First-principles data

crystal; space group; case; theory; result
CdHgSSe; R3m, no. 160; -; HSEsol; calculated E_g^dir 0.661 eV
Co2CSe(100) surface; Pmn21, no. 31; 4.2 Å film; PW91; work function φ 5.02 eV